Calculated properties

Compound, System, Theory, Remark, Result
an O vacancy with added 2 H near the interface of amorphous Al2O3 on amorphous InGaZnO4, 2.0 Å into the amorphous Al2O3 from interface 2, r2SCAN, one site in one model; a lower structure may be missing; the passivant doesn't stay bonded at the defect; includes a wider rearrangement of the stack; an unsure charge correction; its depth differs with its charge; not checked against measurements, "passivation reaction energy referenced to H₂ molecules, with the Fermi level at mid-gap of amorphous InGaZnO₄ (negative = exothermic) -2.10 eV"
"oxygen vacancy with incorporated hydrogen near the interface of amorphous SiO₂ on amorphous InGaZnO₄, model 2", 0.5 Å from interface 2 on the amorphous SiO₂ side, HISS, one site in one model; includes a wider rearrangement of the stack; the passivant doesn't stay bonded at the defect; its depth differs with its charge; not checked against measurements, "passivation reaction energy referenced to H₂ molecules, with the Fermi level at mid-gap of amorphous InGaZnO₄ (negative = exothermic) -1.88 eV"
an O vacancy with added 2 H near the interface of amorphous Al2O3 on amorphous In3GaZn2O8, 0.4 Å into the amorphous In3GaZn2O8 from interface 1, HISS, one site in one model; a lower structure may be missing; the passivant doesn't stay bonded at the defect; not checked against measurements, "passivation reaction energy referenced to H₂ molecules, with the Fermi level at mid-gap of amorphous In₃GaZn₂O₈ (negative = exothermic) -3.44 eV"
amorphous Al₂O₃/bixbyite In₂O₃(001) heterostructure containing a near-interface Sn_In center with extra H, 6.6 Å past interface 1 into the bixbyite In₂O₃, r2SCAN, one site in one model; not checked against measurements, "ΔE_pass (vs. molecular H₂, E_F at bixbyite In₂O₃ midgap, negative if exothermic) -0.69 eV"